Calculated properties

At the PBEsol on HSE06 geometries level, a pair made of a substitutional nitrogen impurity at the oxygen site and a substitutional indium impurity at the tin site in cassiterite (tin(IV) oxide) (q = +3, S = 1/2, approximately C1 symmetry) shows a net spin on all the In atoms of 0.02 electrons, a net spin on all the N atoms of 0.53 electrons, a net spin on all the O atoms of 0.41 electrons and a net spin on all the Sn atoms of 0.03 electrons.